DFT results

At the ωB97X-D3(BJ) level, gaseous BaH⁺ (singlet, cation of: barium monohydride) shows a Ba-H distance of 2.116 Å.